Computed values

Calculations on an N dangling bond (backed by two Ga and one Al) near the interface of Si3N4 on the polar faces of Al0.25Ga0.75N (1.0 Å into the Al0.25Ga0.75N from interface 2, the N face, (000-1), of Al0.25Ga0.75N against Si3N4, total charge 0, reaction: N-H + H′2 → N-H′ + HH′) with hybrid DFT (HSE06) (remark: one path at one site in one model; an end point may not be fully relaxed; the path dips below its end; not checked against measurements) yield a reaction energy (final less initial state) of 0.00 eV.

With HISS, we obtain for a Si dangling bond with mixed back-bonding (two O, one Si) near SiO2-covered Si(110) (1.4 Å into the amorphous SiO2 from interface 1, total charge 0, reaction: Si• + NH3 → Si-NH2 + H) (remark: one path at one site in one model; the released atom ends up bonded, not free; an end point may not be fully relaxed; the path dips below its end; not checked against measurements) a reaction energy (final less initial state) of -0.44 eV.

Calculations on a Si dangling bond (backed by two Si and one O) near the interface of HfO2/SiO2 on Si(001) (0.6 Å into the Si from interface 1, the upper (001) face of Si against SiO2, total charge 0, reaction: Si-H + H′2 → Si-H′ + HH′) with r²SCAN+rVV10 (remark: one path at one site in one model; the same calculation in HSE06 missed its lab check) yield a reaction energy (final less initial state) of -0.49 eV.

With HISS, we obtain for a C dangling bond with three Si back bonds near the interface of SiO2 on 4H-SiC{0001} polar faces (0.8 Å into the 4H-SiC from interface 2, the C face, (000-1), of 4H-SiC against SiO2, total charge 0, reaction: C• + H2 → C-H + H) (remark: one path at one site in one model; the H2 is bound to the site; the released atom ends up bonded, not free; the same calculation in HSE06 missed its lab check) a reaction energy (final less initial state) of -1.10 eV.

With DFT (r2SCAN), we obtain for an O-vacancy defect close to the Al2O3-on-In0.5Ga0.5As(001) interface (In0.5Ga0.5As termination: As) (1.0 Å into the amorphous Al2O3 from interface 1, the upper As-terminated (001) face of In0.5Ga0.5As against Al2O3, total charge +1, reaction: H in the O vacancy → the vacancy + H on a nearby anion) (remark: one path at one site in one model; not checked against measurements) a reaction energy (final less initial state) of 1.68 eV.